Simulation summary

| Crystal | Space group | Case | Theory | Remark | Hole mass (harmonic mean over directions) [m_e] |
|---|---|---|---|---|---|
| B3InN4 | Imm2 | pressurized to 3 GPa | mBJ | doubtful | 0.749 |